Simulation summary

Calculations on Ta2MoAsP2 (Amm2, #38) with PET-MAD-S 1.6 (machine-learned potential) (remark: without LO-TO splitting) yield a highest zone-center phonon of 382 cm-1.

Calculations on TiVNi6 (Cmmm, #65) with PBEsol yield a volume of 11.0 Å³/atom.